Within HSE06 + spin-orbit coupling, holes in antiperovskite Sc3InC (Pm-3m) is found to have a Seebeck coefficient at 900 K (doping 1e+18 per cm³) of -13 μV/K, a Seebeck coefficient at 900 K (doping 1e+19 per cm³) of -11 μV/K, a Seebeck coefficient at 900 K (doping 1e+20 per cm³) of 12 μV/K and a Seebeck coefficient at 900 K (doping 1e+21 per cm³) of 93 μV/K. Ba2Co(OH)6 (#14) was studied in r²SCAN+U, where its rms displacement along one axis at 298 K (Ba) equals 0.106 Å, its rms displacement along one axis at 298 K (Co) equals 0.101 Å, its rms displacement along one axis at 298 K (O) equals 0.121 Å and its rms displacement along one axis at 298 K (H) equals 0.176 Å. Within r²SCAN+rVV10, Ca2TeSe (#166) is found to have a mean on site force constant (Ca) of 71 N/m, a mean on site force constant (Te) of 85 N/m and a mean on site force constant (Se) of 75 N/m. Ag3TaS4 (#215) was studied in r²SCAN+rVV10 and r²SCAN, where its elastic constant (C11) equals 56.6 GPa, its elastic constant (C12) equals 10.7 GPa and its elastic constant (C44) equals 5.9 GPa. Within r²SCAN + spin-orbit coupling, p-type conduction in BaZnP2O7 (barium zinc pyrophosphate) (#2) (remark: The holes are so heavy that they may hop rather than move in bands, which the calculation assumes) is found to have a Seebeck coefficient at 300 K (doping 1e+18 per cm³) of 719 μV/K, a Seebeck coefficient at 300 K (doping 1e+19 per cm³) of 520 μV/K, a Seebeck coefficient at 300 K (doping 1e+20 per cm³) of 322 μV/K and a Seebeck coefficient at 300 K (doping 1e+21 per cm³) of 125 μV/K. KDyS2 (#166) (at 600 K) was studied in r²SCAN+rVV10, where its cubic forces at classical thermal displacements percent of harmonic equals 28, its four phonon percent of heat carrying phonons scattering equals 13 and its tunnelling percent of conductivity equals 4. Within r²SCAN and r²SCAN+rVV10, Ag2Bi2Al2S3Cl8 (P-62c) is found to have a highest polar longitudinal frequency of 564 cm-1. BeTe (R-3m) (at 300 K) was studied in r²SCAN+rVV10, where its median free path (heat carriers) equals 68 nm, its median speed (heat carriers) equals 2.4 km/s and its median lifetime (heat carriers) equals 28 ps.